Compound & Space group & System & Method & Remark & Result \\
\hline
Ru2BeO & P3m1 & no spin & r2SCAN & - & energy of formation -1.33 eV per atom \\
Tm$_4$Ni$_2$InGe$_4$ & No. 12 & - & r2SCAN & 4f levels left out & calculated band gap 0.00 eV \\
YPaO$_4$ & No. 141 & - & r2SCAN & - & electronic permittivity 5.01; lowest optical vibration at Γ 137 cm⁻¹; highest vibration at Γ, with the longitudinal shift 664 cm⁻¹ \\
Pt$_2$NiGe & No. 140 & wavelength: 633, thickness: 10 & PBE & - & chroma C* 8; share of sunlight that a flat surface absorbs 38 %; share of daylight that a film 10 nm thick passes 12 %; width of the hyperbolic range of photon energy 0.00 eV \\
CaPdAs & No. 189 & - & PET-OMAD, quasi-harmonic to first order (on a structure that the potential relaxed and DFT didn't) & - & mean linear thermal expansion at 300 K by a learned potential 15.9 10⁻⁶/K; mean Grüneisen parameter at 300 K by a learned potential 1.97; thermal expansion along a at 300 K by a learned potential 12.8 10⁻⁶/K; thermal expansion along b at 300 K by a learned potential 12.8 10⁻⁶/K; thermal expansion along c at 300 K by a learned potential 22.1 10⁻⁶/K \\
PbBeGeO$_4$ & No. 82 & - & r²SCAN, of the electrons alone, at long wavelengths & - & refractive index 1.980; birefringence 0.036 \\
PtSbTe & No. 156 & - & r²SCAN+rVV10 & - & volume 24.2 Å³ per atom \\
Ra$_2$RhH$_4$ & No. 139 & - & PBEsol & - & energy of formation -0.49 eV per atom \\
KTh$_2$Se$_4$S$_2$ & No. 71 & - & r²SCAN+rVV10 & - & volume 27.3 Å³ per atom \\
As$_3$P & No. 166 & - & r2SCAN & - & density 3.85 g/cm³; cohesive energy 2.97 eV/atom \\
CsCaI$_3$ & No. 63 & - & DD-RSH-CAM with spin-orbit coupling & - & calculated band gap 5.54 eV \\
CoGe$_2$ & No. 64 & - & r2SCAN & - & volume 14.1 Å³ per atom \\
HfTaOs2 & Fm-3m & - & r2SCAN & - & energy of formation -0.50 eV per atom \\
Bi$_3$CdO$_5$I & No. 4 & - & G0W0@r²SCAN (with r²SCAN's spin-orbit coupling added) & - & calculated least direct gap by G0W0 with spin-orbit coupling 3.01 eV; calculated excess of the least direct gap over the band gap by G0W0 with spin-orbit coupling 0.00 eV \\
BiO$_2$ & No. 15 & - & r2SCAN & - & density 9.34 g/cm³; energy above competing phases -1 meV/atom; cohesive energy 3.75 eV/atom \\
rhombohedral As$_2$Te$_3$ & - & - & r2SCAN & - & electronic permittivity 49.23 \\
Cs$_4$(N$_3$)(OCN)$_3$ & No. 6 & - & r²SCAN+rVV10 & - & net moment 0.00 μB per atom \\
MgP$_4$ & No. 14 & - & HSE06 & - & calculated least direct gap 1.29 eV \\
LiSi$_6$As$_3$ & No. 12 & - & r2SCAN & - & net moment 0.00 μB per atom \\
SrPoO$_3$ & No. 62 & - & r2SCAN & - & volume 15.8 Å³ per atom \\
Ba2CuS2Br2 & I4/mmm & - & linear response in PBEsol & - & electron-phonon coupling λ 0.30 \\
Na4MgCr3O12 & I-4 & - & r2SCAN & - & density 3.00 g/cm³; energy above competing phases 37 meV/atom; cohesive energy 4.62 eV/atom \\
LiIn$_2$SbS$_2$ & No. 119 & gap: HSE06, wavelength: 589, thickness: 500 & an independent-particle absorption spectrum (r²SCAN, shifted to HSE06's gap) & - & calculated height of the onset of absorption above the band gap 0.04 eV; refractive index at 589 nm 2.80; birefringence at 589 nm 0.286 \\
InF$_3$ & No. 167 & - & HSE06 & - & static permittivity 5.5 \\